DFT results

Within r²SCAN, orthorhombic TiO2 (space group Pbcn) is found to have an effective electron mass mn* in the direction of lowest mass of 0.87 m0, an effective electron mass mn* in the direction of largest mass of 10.11 m0, an energy separation to the next conduction band at the CBM of 0.07 eV, a minimum interband spacing to the next-higher band over near-edge electron states of 0.00 eV, an energy separation between the CBM and the opposite-spin conduction band edge of 0.00 eV and a hole effective mass in the lightest direction of 2.31 m0. In experiments on TiO2 (anatase, I41/amd), the electron mass is 1 m_e (approximate) and the hole mass is 0.8 m_e.

rhombohedral Cu3Sc2AlO6 (space group R-3c) was studied in r²SCAN, where its effective electron mass mn* in the direction of lowest mass equals 1.57 m0, its effective electron mass mn* in the direction of largest mass equals 3.56 m0, its energy separation to the next conduction band at the CBM equals 0.04 eV, its minimum interband spacing to the next-higher band over near-edge electron states equals 0.00 eV, its energy separation between the CBM and the opposite-spin conduction band edge equals 0.00 eV and its hole effective mass in the lightest direction equals 2.77 m0.

Within r²SCAN, NdAlO3 (space group R-3c) is found to have an effective electron mass mn* in the direction of lowest mass of 0.85 m0, an effective electron mass mn* in the direction of largest mass of 0.90 m0, an energy separation to the next conduction band at the CBM of 0.00 eV, a minimum interband spacing to the next-higher band over near-edge electron states of 0.00 eV, an energy separation between the CBM and the opposite-spin conduction band edge of 0.00 eV and a hole effective mass in the lightest direction of 1.73 m0.

rhombohedral PbGd15O24 (space group R-3) was studied in r²SCAN, where its effective electron mass mn* in the direction of lowest mass equals 4.96 m0, its effective electron mass mn* in the direction of largest mass equals 5.12 m0, its energy separation to the next conduction band at the CBM equals 2.02 eV, its minimum interband spacing to the next-higher band over near-edge electron states equals 1.87 eV, its energy separation between the CBM and the opposite-spin conduction band edge equals 0.01 eV and its hole effective mass in the lightest direction equals 11.67 m0.